Computed values

Calculations on TaZn2 (space group P63/mmc) (+1% biaxial strain in the (0001) plane) with DFT (PBE) yield a relative change in the (0001) interplanar spacing of -0.632 %.

With HSE06 hybrid DFT, we obtain for Y3ScIn4Ga4N12 (space group #156) a calculated smallest direct gap of 2.540 eV.

Calculations on ordered GeS0.125Se0.875 (space group #6) (+2.4% biaxial strain in the (001) plane) with HSE06@PBE yield a calculated smallest direct gap of 1.592 eV.

With HSE06+D3(BJ), we obtain for Mg3Hg2ZnS6 (space group #156) a calculated smallest direct gap of 1.971 eV.